{"formula": "VNiB2", "sg": "Pmma", "xc": "DFT-PBE", "V/N [A^3/atom]": 8.7}
{"formula": "Ra2ZnSi2O7", "sg": "P-42_1m", "xc": "DFT-r2SCAN", "V/N [A^3/atom]": 16.0}